Simulation summary

- TaSr3F11 (P21/c), element: F, temperature: 800, vacancies: 0: PET-MAD corrected by r2SCAN+rVV10, by classical dynamics activation energy for F diffusion in the perfect crystal from MD with a DFT-corrected potential 0.83 eV